Calculated properties

GAM gives orthorhombic HfTa5W6(0 0 1) [Immm] (film thickness 13.7 Å) an electronic density of states near the Fermi level (within about 0.2 eV) of 1.019 states/eV per atom.
r2SCAN+SOC predicts that monoclinic ZrTiN [C2/m] has an electronic density of states near the Fermi level (within about 0.2 eV) of 0.760 states/eV per atom.
DFT-LDA predicts that trigonal BaLa2Co [P-3m1] has an electronic density of states near the Fermi level (within about 0.2 eV) of 1.061 states/eV per atom and an average Fermi velocity of 2.502 10⁵ m/s.
r2SCAN meta-GGA predicts that orthorhombic La3NiSi3(0 1 0) [Imm2] (film thickness 6.5 Å) has an electronic density of states near the Fermi level (within about 0.2 eV) of 1.158 states/eV per atom.